Simulation summary

TiCo2NiSi2 (P21/m), (010) surface, 7.3 Å film; MACE-MPA-0 (machine-learned potential); surface formation energy: 2.40 J m⁻²
EuAl2Ge2(11-20) surface (P-3m1), film 4.2 angstroms in thickness; DFT (r2SCAN); surface formation energy: 0.90 J m⁻²
Ag3Zn3Al(0001) surface (P63/m), film 4.4 angstroms in thickness; PET-OMat-S (machine-learned potential); surface formation energy: 0.63 J m⁻²
YZr5N6(010) surface (C2/m), film 14.6 angstroms in thickness; DFT (r2SCAN); surface formation energy: 2.98 J m⁻²
BaAgZn2(11-20) surface (R-3m), film 6.7 angstroms in thickness; DFT (PBEsol); surface formation energy: 0.76 J m⁻²
HfTi3Cu2 (P4mm), (110) surface, 8.4 Å film; DFT (PBEsol); surface formation energy: 2.16 J m⁻²
Pd5Se(010) surface (C2/m), film 8.7 angstroms in thickness; hybrid DFT (HSE06) (remark: doubtful: it includes the strain energy of another functional's geometry); surface formation energy: 0.98 J m⁻²
YZr4Ru5(110) surface (P4/mmm), film 6.9 angstroms in thickness; DFT (r2SCAN); surface formation energy: 2.26 J m⁻²
BaAl2Te4(101) surface (P4/nbm), film 10.5 angstroms in thickness; DFT (PBEsol); surface formation energy: 0.49 J m⁻²
Ti2Se3(10-11) surface (R-3c), film 5.2 angstroms in thickness; HSEsol (remark: doubtful: it includes the strain energy of another functional's geometry); surface formation energy: 0.55 J m⁻²
Ag2CuInSe4(100) surface (I-42m), film 3.6 angstroms in thickness; DFT (r2SCAN); surface formation energy: 0.21 J m⁻²
RuNi (P3m1), (11-20) surface, 3.9 Å film; HSEsol (remark: doubtful: it includes the strain energy of another functional's geometry); surface formation energy: 2.40 J m⁻²